Compound	Space group	Case	Method	Remark	Top optical phonon [cm⁻¹]
Ti2Pd3	C2/m	-	SevenNet-l3i5 (machine-learned potential)	without LO-TO splitting	186
Pt5Ag	P4/mmm, No. 123	-	PBEsol	without LO-TO splitting	193
ZrSSe	P2_1/m, No. 11	-	rVV10	without LO-TO splitting	302
Ra2ZrSnO6	Fm-3m, No. 225	-	r2SCAN	without LO-TO splitting	734
Sr2SCl2	P-3m1, No. 164	-	HSE06+D3(BJ)	without LO-TO splitting	231
cubic Laves phase TiCo2	-	(110) in-plane biaxial strain of +3%, no out-of-plane cell relaxation	MEAM (force field)	without LO-TO splitting	359
Sc2Rh6B	Fm-3m, No. 225	-	PBEsol	without LO-TO splitting	630
Ba3Au2Zn2As4	P-3m1, No. 164	uniaxial [1-100] strain of +3%, laterally clamped	SevenNet-l3i5 (machine-learned potential)	without LO-TO splitting	169